Calculated properties

Compound & Space group & Functional & Result \\
\hline
FeNi$_{3}$Pd & P$\bar{1}$ & r2SCAN & magnetic moment 1.1 μ_B/atom \\
Na$_{2}$OsO$_{4}$ & P$\bar{6}$2m & r2SCAN shifted to the HSE06 gap & n(0) 2.23; clamped-ion dielectric permittivity ε(∞) 4.96; index of refraction at 589 nm 2.34; birefringence Δn at long wavelengths 0.024; refractive-index anisotropy at 589 nm 0.205; direct optical absorption onset E$_{onset}$ at 1 μm⁻¹ 1.94 eV \\
Mg$_{6}$Pt & Cmcm & r2SCAN & number of electrons in occupied 5d states per Pt atom 9.5; occupied Pt 5d band center relative to the Fermi level -3.46 eV \\
MgZr & P$\bar{3}$m1 & r2SCAN & energy width ΔE of the hyperbolic window 0.00 eV; average interband dielectric loss factor ε″ over the 800–2500 nm band 49 \\